Ag2TeI6 (P-31m)
functional: r²SCAN+D3(BJ)
remark: doubtful
hole effective mass m_h* harmonically averaged over directions: 0.857 m_0

calcium hexafluorosilicate (Fm-3m)
functional: r²SCAN-L
remark: doubtful
hole effective mass m_h* harmonically averaged over directions: 4.951 m_0

Ga2Al3P3As2 (Imm2)
functional: DFT (LDA)
hole effective mass m_h* harmonically averaged over directions: 0.238 m_0

NaBiSSe (R3m)
functional: mTASK
remark: doubtful
hole effective mass m_h* harmonically averaged over directions: 1.043 m_0

ScInS2 (R-3m)
functional: DFT (LDA)
hole effective mass m_h* harmonically averaged over directions: 0.280 m_0

NaLiSnO3 (C2)
functional: DFT (LDA)
hole effective mass m_h* harmonically averaged over directions: 2.317 m_0

YGaAl2N4 (Pmm2)
functional: optB88-vdW
hole effective mass m_h* harmonically averaged over directions: 1.721 m_0

LiRhS2 (P-3m1)
functional: PBEsol+SOC
hole effective mass m_h* harmonically averaged over directions: 1.178 m_0

MgB2Se3S (Cm)
functional: r²SCAN+D3(BJ)-ATM
hole effective mass m_h* harmonically averaged over directions: 0.545 m_0

Rb2CdF2I2 (I4/mmm)
functional: DFT-r2SCAN
remark: doubtful
hole effective mass m_h* harmonically averaged over directions: 1.645 m_0

Sr2BiTaO6 (Fm-3m)
functional: PBEsol+SOC
hole effective mass m_h* harmonically averaged over directions: 0.329 m_0

CdHgSSe (P3m1)
functional: AK13
hole effective mass m_h* harmonically averaged over directions: 0.321 m_0